Computed values

(110) pyrite-type PtP2 surface, terminated by P over Pt2P2; r²SCAN; surface energy: 1.98 J/m²
Zr2Ni2In (P4/mbm), (201) surface, ending in Ni over Zr; r²SCAN; surface energy: 1.70 J/m²
(111) TiNb4 surface (Fmmm), terminated by Nb over Nb and Ti; r²SCAN; surface energy: 2.38 J/m²
(0001) r-BS surface, terminated by S over B; r²SCAN+rVV10; surface energy: 0.16 J/m²
(01-15) SrCa2V2O8 surface (R-3), terminated by O over O and O; r²SCAN; surface energy: 0.67 J/m²
(10-10) D019 Fe3Sn surface, terminated by Sn over Fe; r²SCAN; surface energy: 1.18 J/m²
(110) TaMnFeAl surface (F-43m), terminated by TaMnFeAl over TaMnFeAl; r²SCAN; surface energy: 2.10 J/m²
(0001) SrZrAs2 surface (R-3m), terminated by a half-occupied layer of Sr over As; r²SCAN+rVV10; surface energy: 1.40 J/m²